Computed values

Task: estimate the RPBE at r²SCAN's lattice result for the N_{O}-H_{i} complex in quartz-type GeO2 (defect charge +1, C1 point symmetry).
Answer: H···A distance (A = nearest acceptor faced by the defect H, here O) 2.14 Å and length of the defect's N-H bond 1.038 Å